compound	space group	method	result
YScAg2Sn2	P3m1	r2SCAN meta-GGA	electrons per atom (filled shells, Y 4d) 2.2; band centre from the Fermi level (filled shells, Y 4d) -2.55 eV; electrons per atom (filled shells, Sc 3d) 1.8; band centre from the Fermi level (filled shells, Sc 3d) -2.02 eV; electrons per atom (filled shells, Ag 4d) 9.7; band centre from the Fermi level (filled shells, Ag 4d) -5.67 eV
wilkmanite (trinickel tetraselenide)	C2/m	r2SCAN meta-GGA	net magnetic moment 0.1 μB/atom
Ni2CuGa	Pmmn	r2SCAN meta-GGA	interband ε2 (3 eV) 9.4; interband ε2 (5 eV) 6.9
Sc2CoGa8	P4/mmm	r2SCAN meta-GGA	colour CIELAB (L*) 83; colour CIELAB (a*) -2; colour CIELAB (b*) 2; colour CIELAB (C*) 3